Computed values

Crystal  Symmetry  System  Functional  Remark  Result
hydrolytic scission of the Si–O linkage of Si(NHSiH3)2(OH)-OSiH3, a molecular model of silicon oxynitride, facilitated by H3PO4 in aqueous medium  -  3 extra explicit H2O, [etchant] = 1 M, associative pathway  LC-ωPBE-D3(BJ)/SMD//B3LYP-D4  this method missed its lab check; the change with temperature is unreliable  log10 of the Eyring rate constant per bond (s⁻¹) at 80 °C and 1 M etchant 1.4; log10 of the Eyring rate constant per bond (s⁻¹) at 160 °C and 1 M etchant 1.5
Mg/Si co-doped rocksalt GaN with 4.17% Mg and 4.17% Si on the cation sites  -  no applied stress, one SQS realization with cell contents Ga44Mg2Si2N48  r2SCAN meta-GGA  the same calculation in r2SCAN+rVV10 missed its lab check  energy referenced to the wurtzite polymorph 896.2 meV per formula unit
a rearranged form of amorphous Si3N4 with NH2 and NH, after replacing 1.7 NH2 per nm² by Cl  -  1.16 nm² cell  r2SCAN+rVV10  one patch of a glass that a learned potential made  ⟨q_Bader⟩ before modification, surface Si sites taking up 1 added Cl 3.19 e; mean QTAIM (Bader) atomic charge of surface Si in the modified surface, 1 added Cl attached 3.14 e; ⟨d(Si–N)⟩ of the intact back bonds before modification for surface Si bonded to 1 of the added Cl atoms 1.767 Å; average backbond length to N after the modification for surface Si bound to 1 of the added Cl (intact backbonds only) 1.751 Å
Ge_BV_N centre in freestanding single-layer hexagonal BN  -  -  HSE06 hybrid DFT  not checked against measurements  binding energy E_b (positive means attraction) for neutral pair from neutral constituents 4.45 eV
amorphous HfO2 with 6.7 OH per nm²  -  C atom (bonded to 3 H and Si; one of 3 alike) of intact adsorbed SiMe3Cl, coverage 0.84 per nm²  PBEsol ΔSCF on r2SCAN+rVV10 geometries  its lab check passed, but had no case like this; one small patch, and a learned potential made the glass  C 1s core-electron binding energy (CEBE) from the adsorbate-free substrate's vacuum level on a scale anchored to one measured line 289.18 eV
ZnGaInO4  P2/m  interstitial H (H_i), Ga and Zn ordered in rows, charge +1, C1 but nearly Cs symmetry, local vibrational mode: the highest of 3, mainly a stretch of O-H  r2SCAN meta-GGA  -  change in harmonic wavenumber upon deuteration at the defect's H site -1000.3 cm^-1; harmonic frequency ratio r = ω(H)/ω(D) for deuterium substitution of the defect's hydrogen 1.377; ¹⁶O → ¹⁸O isotope shift of the harmonic frequency for an O atom 0.97 Å from the defect H atom -10.8 cm^-1
clean (010)-oriented NiSi surface (Pnma convention, b shorter than a and c)  -  Cl atom (bonded to Hf, and to Si of the surface) of intact adsorbed HfCl4, surface concentration Γ = 0.89 nm⁻²  RPBE ΔSCF on r2SCAN+rVV10 geometries  not checked against measurements; the thin slab distorts; the surface is metastable, as it has a lower form  Cl 2p3/2 BE shift (after adding the work function of the surface without adsorbates, reference: Cl attached to Hf in HfCl4 vapor) -2.06 eV
H at an interstitial site in amorphous In-Ga-Zn oxide (In:Ga:Zn = 2:1:3 at. ratio)  -  hydroxyl O bridging Ga at 1.91 Å, Zn at 2.23 Å and In at 2.30 Å, 1.62 Å between H and the next-closest O, defect in the +1 state  r2SCAN meta-GGA  a learned potential made the glass; this method's wavenumbers just missed their lab check  O-H stretching frequency in the harmonic approximation 2838 cm^-1; O–H bond distance 1.012 Å; Bader atomic charge of H 0.63 e
clean α-Al2O3(0001)  -  O atom (bonded to C, and to Al of the surface) of intact adsorbed acetic acid, surface concentration Γ = 0.73 nm⁻²  r2SCAN ΔSCF on r2SCAN+rVV10 geometries  not checked against measurements; at best metastable, as a reacted form is lower; less sure, as electrons probably drifted into a level that the hole pulls down  O 1s CLS vs. C-bonded O in gas-phase AcOH 1.06 eV; O 1s core-level shift minus its initial-state part, relative to O bonded to C in gas-phase AcOH -1.26 eV
Si-I  -  substitutional O dopant (O_Si), charge state -1, 1 unpaired electron, off-center O, resembling a vacancy-interstitial pair, phonon-carrier scattering neglected  PBEsol (partly with r2SCAN force constants) + T-matrix and Boltzmann transport  the same calculation in r2SCAN missed its lab check on dopants that give free carriers; leaves out scattering by the defect's spin or reorientation; from a small supercell, whose images affect the defect strongly; rough, as an atom is too loosely held to be harmonic; sensitive to a small gap between the defect's levels  critical defect density n_c for a 10% loss of lattice thermal conductivity (LTC) at room temperature 2e+18 per cm³; critical defect density n_c for a 50% loss of lattice thermal conductivity (LTC) at room temperature 3.9e+19 per cm³
gas-phase dissociative electron attachment e⁻ + BCl2(OMe) → BCl2 + OCH3⁻  -  -  CCSD(T)//ωB97X-D3(BJ)  not checked against measurements  thermochemical threshold at 0 K 4.32 eV
vapor-phase ligand metathesis of MoO2Br2 with Al(C2H5)3 giving MoO2(C2H5)Br and Al(C2H5)2Br  -  -  ωB97M-V//ωB97X-D3(BJ)  not checked against measurements  enthalpic barrier at 298 K from infinitely separated reactants along the singlet reaction path -37.3 kJ/mol
(101) face of alpha-cristobalite SiO2 carrying 4.9 hydroxyls per square nanometre as single silanols  -  surface Si atom (bonded to 3 O, and to O of the adsorbate; 1.8 Å below the adsorbate-free surface's top heavy atom) beside reacted HCHO (turned into CH3O2 (with OH from the slab, on Si)), surface concentration Γ = 0.61 nm⁻²  r2SCAN on r2SCAN+rVV10 geometries  other products may be lower  ground-state partial charge on Si from Bader analysis 3.23 e; Bader atomic charge q(Si) in the core-hole final state, hole charge counted 3.50 e
4H-SiC  P63mc  Li on C's site, 4H polytype, quasi-cubic (k) C site, charge -1, Li relaxed off the site, like an interstitial beside a vacancy, no free-carrier scattering, 1e20 defects/cm³, averaged over directions  PBEsol (partly with r2SCAN force constants) + T-matrix and Boltzmann transport  the same calculation in r2SCAN missed its lab check on dopants that give free carriers; the defect's scattering is probably a little low; from a small supercell, whose images affect the defect strongly  lattice thermal conductivity κ_L at 200 K 309 W/(m K); lattice thermal conductivity κ_L at 400 K 132 W/(m K); lattice thermal conductivity κ_L at 600 K 90.0 W/(m K)
gas-phase reaction GeCl3(NH2) → GeCl2(NH2) + Cl  -  -  PBE0-D3(BJ)  -  interatomic distance from germanium to the chlorine atom of the leaving ligand in the reactant 2.138 Å; total Wiberg-Mayer bond order to the leaving ligand 0.84; relaxed bond stiffness (inverse compliance) of the bond being cleaved 249 N/m; q_Bader(LG), reactant (LG = leaving group) -0.54 e; electronic bond dissociation energy without fragment relaxation 381 kJ/mol
HfN  Fm-3m  Li migration by the interstitial mechanism  r2SCAN meta-GGA  not checked against measurements  activation energy for migration in three dimensions 1.54 eV; E_sol of Li at the highest saddle point (μ_Li = E_bulk) 6.20 eV